Calculated properties

| Compound | Space group | Functional | Mean electron effective mass [electron masses] |
|---|---|---|---|
| monoclinic Na3WN3 (sodium tungsten nitride) | Cc, no. 9 | PBE | 0.81 |